Simulation summary

DFT (PBEsol) gives Pb₃Cu₂MnSc₃ (space group Amm2) a ρ of 8.740 g/cm^3, a ⟨d_NN⟩ of 2.780 Å, an a of 4.387 Å, a b-axis length of 11.69 Å, a lattice constant c of 6.952 Å and a mean bond length at the Cu site for 12-fold coordination of 3.023 Å. r2SCAN meta-GGA gives Sr₅N₂Se₂ (space group C2/m) a ρ of 4.332 g/cm^3, a ⟨d_NN⟩ of 2.681 Å, an a of 14.21 Å, a b-axis length of 5.057 Å, a lattice constant c of 8.103 Å and an angle between the a and c axes of the conventional cell of 124.7 °. HSE06 hybrid DFT predicts that PdRbCsSe₂ (space group C2/m) has a ρ of 5.102 g/cm^3, a ⟨d_NN⟩ of 2.935 Å, an a of 11.17 Å, a b-axis length of 7.817 Å, a lattice constant c of 7.662 Å and an angle between the a and c axes of the conventional cell of 110.0 °. r2SCAN meta-GGA predicts that AuCdZr₂ (space group P2₁/m) has a ρ of 9.757 g/cm^3, a ⟨d_NN⟩ of 2.922 Å, an a of 6.509 Å, a b-axis length of 3.456 Å, a lattice constant c of 14.89 Å and an angle between the a and c axes of the conventional cell of 90.05 °.